β-Si3N4(0001) with 6.0 NH2 and 6.0 NH per nm², band of the rock of CH3 bonded to N (mixed with the rock of CH3 bonded to C; the higher in wavenumber of 2 such; 2 modes per cell) at the reacting site before the step N-Hf(NH2)(NEtMe)2* + NH3 → N-Hf(NH2)2(NEtMe)* + HNEtMe (earlier: Hf(NEtMe)4 binds at N-H and loses NEtMe as HNEtMe, then NH3 replaces the grafted group's NEtMe with NH2, releasing HNEtMe), 1.5 nm² cell
functional: DFT-PBEsol
remark: not checked against measurements; rough, from few k-points
total in-plane IR intensity per cell (both components added): 140 km/mol

zinc-blende GaP in F-43m, Mn on Ga's site, charge 0, spin 2, about C3v symmetry, nucleus: P with 4 Ga at 2.35 to 2.36 Å, 5.95 Å from the atom with the most spin, mean of 6 alike
functional: r2SCAN on HSE06 geometries
Voronoi spin population of the atom: 0.006 electrons

tungsten in No. 229, ordered Pt-for-W substitution (1 per 16 W sites), neutral W₁₅Pt supercell, space group Pm-3m, uniaxial tension along [100], transverse stresses relaxed
functional: DFT-r2SCAN
true stress at 1% elongation: 3.51 GPa
true stress at 2.5% elongation: 8.24 GPa
true stress at 5% elongation: 14.7 GPa
true stress at 7.5% elongation: 19.4 GPa
true stress at 10% elongation: 22.0 GPa
true stress at 12.5% elongation: 23.1 GPa

F-decorated α-quartz SiO₂(0001), 9.7 F per nm², etch step (*O)SiF3 + Cl2(g) → *OCl + SiClF3(g) (Cl2 breaking the last Si-O back bond; once the site has reacted with 1 HF), surface unit cell of 1.44 nm²
functional: HSE06-D3(BJ)//r2SCAN+rVV10
remark: not checked against measurements
energy of adsorption before the reaction step (negative if bound): -0.22 eV
ΔE_rxn (separated reactants → separated products): 1.50 eV
reaction energy before product desorption, relative to the separated reactants: 1.30 eV
desorption energy of the gaseous reaction product: 0.19 eV

Ti2N in P42/mnm, Fe migration by the vacancy mechanism, on Ti's site, paired with a vacancy of Ti
functional: RPBE on r2SCAN geometries
magnetic moment of Fe at the transition state: 1.76 μ_B

pristine aluminum (111) substrate, surface Al atom (bonded to 9 Al, and to Cl and Ta of the adsorbate; 0.2 Å above the adsorbate-free surface's top heavy atom) beside intact adsorbed TaCl5, adsorbed at an areal density of 0.91/nm²
functional: r2SCAN ΔSCF on r2SCAN+rVV10 geometries
remark: its lab check passed, but had no case like this
Al 2p3/2 core-level binding energy (CLBE, Fermi-level reference, aligned to one measured peak): 72.72 eV
Al 2p3/2 chemical shift referenced to the substrate's own Al 2p3/2 line: 0.07 eV
initial-state component of the Al 2p3/2 binding energy shift with respect to the substrate line: 0.02 eV
ΔBE_final(Al 2p3/2) vs. substrate peak: 0.05 eV

molybdenum monocarbide in No. 187, Ir substituting for Mo
functional: PBEsol on r2SCAN geometries
remark: not checked against measurements
solution energy of Ir relative to bulk Ir and bulk Mo: 1.48 eV

F-43m ZnTe with [Br_Te] = 1.1×10²¹ cm⁻³ (6.25% of Te sites), regular array of uncharged dopant atoms, r2SCAN+rVV10-optimized cell of the undoped host, spin-orbit effects omitted
functional: TASK on r2SCAN geometries
remark: the same calculation in HSE06 missed its lab check; the band is ill-defined at some k-points; the mass is rough, as the band is strongly mixed; the sampled k-points may miss some valleys
electron Drude effective mass: 0.334 m_0
intraband plasma frequency: 2.14 eV

reaction of NiCl₂ with Si₂Cl₆ to form Ni(SiCl₃)Cl and SiCl₄ in the gas phase
functional: ωB97X-D3(BJ)
newly formed Si–Cl bond distance in product 2: 2.02 Å
BO_Mayer(Si–Cl) of the new bond in product 2: 1.25
Hirshfeld (stockholder) charge on the second product's Si atom: 0.34 e

GaAs(110) (clean surface), etch step *GaCl2 + Cl2(g) → *GaCl2-Cl + Cl (on 1 As), where Cl is shared with Ga (Cl2 splitting its Cl-Cl bond; once the site has reacted with 2 Cl2), 1.35 nm² supercell
functional: RPBE//r2SCAN+rVV10
remark: not checked against measurements
product energy minus the sum of the isolated reactant energies: -2.39 eV

amorphous InGaZnO₄ with 6.9 OH/nm², band of the O-H stretch of hydrogen-bonded OH bonded to Si (one mode per cell) at the reacting site after the step O-SiH3* + H2O → O-SiH2(OH)* + H2 (earlier: SiH3(NiPr2) binds at O-H and loses NiPr2 as HNiPr2), 1.2 nm² supercell
functional: DFT-PBEsol
remark: not checked against measurements; one small patch, and a learned potential made the glass; the product may have lower forms; rough, from few k-points
total in-plane IR intensity per cell (both components added): 3000 km/mol

the reaction SiCl3OC(CH3)(CHC(CH3)(O))* → SiCl2OC(CH3)(CHC(CH3)(O))* + Cl* on Ni/Si-terminated NiSi(010) (axes b < a < c)
functional: optB88-vdW//rev-vdW-DF2
remark: not checked against measurements; a lower, chelated state may have been missed
reaction energy for separately adsorbed reactants and products: -1.04 eV

free-standing monolayer 1H-MoS₂ at 4% biaxial tension with two S vacancies, one in each face and as close as possible, plus one adsorbed Pd atom
functional: HSE06+rVV10 on r2SCAN+rVV10 geometries
remark: not checked against measurements; assumes that the spin changes freely; leaving the opening costs more
permeation barrier across the sheet, referenced to the landing site: 0.94 eV

aqueous [Pt(C2H6NO)(H2O)2]⁺, square planar, singlet, ligand bound by 1 alcohol O and 1 amine N; ligand, in any protonation state: ethanolamine
functional: B3LYP-D4/C-PCM with no outer waters
bond length from Pt to the ligand's alcohol O: 1.982 Å
platinum–amine nitrogen bond length: 2.026 Å
shortest bond distance between platinum and an aqua ligand: 2.103 Å
largest Pt–O_w bond distance: 2.112 Å

a-In-Zn-O (cation ratio In:Zn = 2:1), O atom (bonded to 3 In and 1 Zn at 2.04 to 2.41 Å), sample 7, generated by quenching, no defect introduced
functional: r2SCAN with semicore states
remark: such values missed their lab check; a learned potential made the glass; the sign means little, as η is near 1
¹⁷O quadrupolar coupling constant C_Q: -3.28 MHz

the gas-phase dissociative ionization e⁻ + PMe2(tBu) → PMe(tBu)⁺ + CH3 + 2 e⁻
functional: ωB97M-V//ωB97X-D3(BJ)
remark: not checked against measurements
0 K thermochemical limit for the reaction: 10.33 eV

added chlorine atom in amorphous Ta₄N, one cell, highest saddle on the easiest endless route, nearby Ta at 2.26, 2.26, 2.40, 2.44 Å, excluding ZPE
functional: PBEsol on rescaled r2SCAN geometries
remark: not checked against measurements; for H in metallic glasses such barriers are mostly above the measured ones; a learned potential made the glass
activation energy Q_p for permeation from gaseous Cl₂ on a per-atom basis: 1.76 eV

amorphous In₂O₃, O atom (bonded to 4 In; 2.65 Å from the defect) at interstitial H (charge -1; as H on metal; nearest metals In at 1.9 Å, In at 2.0 Å, In at 2.8 Å, In at 3.0 Å and In at 3.3 Å)
functional: LAK on r2SCAN geometries
remark: such values missed their lab check; a learned potential made the glass; usually not the lowest form at this charge
¹⁷O quadrupolar coupling constant C_Q: 2.37 MHz

2H-MoSe2 in P63/mmc, interstitial Au
functional: r2SCAN+rVV10 with HSE06 band edges
remark: a lower state may be missing; spin-orbit coupling matters here, and is left out; less sure for a partly filled d or f shell
trap level E_t − E_v (0/1+): 1.04 eV
donor ionization energy (0/1+): 0.35 eV

niobium, substitutional Mo atom
functional: DFT-r2SCAN
remark: the same calculation in PBEsol missed its lab check
defect relaxation volume: -2.8 Å3
slope of the defect formation energy versus biaxial strain in the (110) plane (tensile positive): 14 meV/%
formation energy change per unit tensile strain under [100] uniaxial stress: 9 meV/%

a-HfSiO₄, reaction Hf-O + HBr → Hf-Br + H-O of one molecule with one Hf-O bond, for one 2.11 Å Hf–O linkage taken as typical, its attacked Hf having 6 bonds to O and its outgoing O having 1 to Si and 2 to Hf, at 92° and 135° to the linkage
functional: rev-vdW-DF2 on r2SCAN+rVV10 geometries
remark: barely checked against measurements; a learned potential made the glass; probably about 0.2 eV too low, to judge by coupled cluster on molecules; the search is unsure in glasses with a metal; the attacked bond doesn't fully break
barrier height ΔE‡ relative to the infinitely separated molecule and glass: 1.64 eV

gaseous ScCl3(NMe3), name: trichloro(trimethylamine)scandium
functional: binary-encounter-Bethe (BEB) theory on G0W0 levels//ωB97X-D3(BJ)
remark: not checked against measurements
total ionisation cross section σ_ion for 12 eV electrons: 0.425 Å²
total ionisation cross section σ_ion for 15 eV electrons: 3.56 Å²
total ionisation cross section σ_ion for 20 eV electrons: 9.26 Å²
total ionisation cross section σ_ion for 30 eV electrons: 17.2 Å²
total ionisation cross section σ_ion for 50 eV electrons: 23.5 Å²
total ionisation cross section σ_ion for 70 eV electrons: 24.7 Å²

amorphous InGaZnO_x (In/Ga/Zn molar ratio 2/3/1), O atom (neighbours Ga at 1.85 Å (which has 4 O), Zn at 2.02 Å (4 O), Ga at 2.15 Å (6 O), In at 2.17 Å (5 O); 3.77 Å from the defect) at an O vacancy (charge +2; the missing O was bonded to 1 In, 2 Ga and 1 Zn; nearest metals In at 2.0 Å, Ga at 2.0 Å, Zn at 2.2 Å, Ga at 2.4 Å and Ga at 3.4 Å), 1 eV broadening applied, energy calibrant: measured ZnO peak
functional: r2SCAN with half a core hole
remark: such values missed their lab check; a learned potential made the glass; includes a lasting rearrangement of the glass
O K-edge absorption onset at a cross section of 0.25 Mb: 532.67 eV
O K-edge absorption centroid position in the 528–548 eV window: 538.93 eV
O K-edge XAS peak position (1st of 3 peaks): 535.2 eV
E_peak (O K-edge XAS, 2nd of 3 peaks): 538.9 eV
O K-edge photoabsorption peak location (no. 3 of 3): 542.9 eV

gas-phase abstraction Ti(N(CH3)2)3Cp + CH3 → Ti(CH3NCH2)(N(CH3)2)2Cp + CH4
functional: transition-state theory with Eckart tunneling on PW6B95-D3(BJ)//ωB97X-D3(BJ)
remark: not checked against measurements
log₁₀ of the second-order rate constant (cm³ molecule⁻¹ s⁻¹) in the infinite-pressure limit at 100 °C: -15.7
log₁₀ of the second-order rate constant (cm³ molecule⁻¹ s⁻¹) in the infinite-pressure limit at 200 °C: -15.3
log₁₀ of the second-order rate constant (cm³ molecule⁻¹ s⁻¹) in the infinite-pressure limit at 300 °C: -15.0
log₁₀ of the second-order rate constant (cm³ molecule⁻¹ s⁻¹) in the infinite-pressure limit at 400 °C: -14.7